Calculated properties

CrFe<sub>2</sub>Ni (No. 99) / PET-OMat-S (machine-learned potential) / elastic stiffness coefficient c<sub>11</sub> 306.9 GPa / elastic stiffness coefficient c<sub>12</sub> 26.77 GPa / elastic stiffness coefficient c<sub>13</sub> 75.85 GPa / elastic stiffness coefficient c<sub>33</sub> 75.12 GPa / elastic stiffness coefficient c<sub>44</sub> 90.58 GPa
BiRu2AlO6 (R3) / PET-OMat-S (machine-learned potential) / elastic stiffness coefficient c<sub>44</sub> 45.55 GPa / Poisson's ratio (Voigt–Reuss–Hill average) 0.395 / v<sub>L</sub> (polycrystal) 5.672 km/s / polycrystalline transverse sound velocity 2.364 km/s / Debye temperature (elastic) 351.5 K